First-principles data

* SnSi3O8 in C2/m: PBEsol avg. NN distance at the Sn site (6 neighbors) 2.017 angstrom
* monoclinic Sn3ZrSe6Te2 in Pm: PBE+D3(BJ) avg. NN distance at the Sn site (6 neighbors) 2.805 angstrom
* monoclinic ordered SnSe0.875Te0.125 in C2/m: r2SCAN avg. NN distance at the Sn site (6 neighbors) 3.033 angstrom
* SnSe2O6 in P21/c: PBE avg. NN distance at the Sn site (6 neighbors) 2.089 angstrom
* monoclinic SnPtS2Se2 in C2/m: r²SCAN+rVV10 avg. NN distance at the Sn site (6 neighbors) 2.636 angstrom
* monoclinic ordered SnS0.25Se0.25Te0.5 in P2/m: PBE avg. NN distance at the Sn site (6 neighbors) 3.089 angstrom
* SnZr3S2Se6 in Pm: PBE+D3(BJ) avg. NN distance at the Sn site (6 neighbors) 2.688 angstrom
* monoclinic Hf3SnS8 in P2/m: PBE+D3(BJ) avg. NN distance at the Sn site (6 neighbors) 2.577 angstrom
* monoclinic SnSSe in C2/m: PBE+D3(BJ) avg. NN distance at the Sn site (6 neighbors) 2.657 angstrom
* monoclinic Sn3SiGe2N6 in C2/m: r2SCAN avg. NN distance at the Sn site (6 neighbors) 2.711 angstrom
* Sn8SSe3Te4 in C2/m: PBEsol avg. NN distance at the Sn site (6 neighbors) 3.048 angstrom
* Ge3SnO8 in C2/m: r2SCAN avg. NN distance at the Sn site (6 neighbors) 2.034 angstrom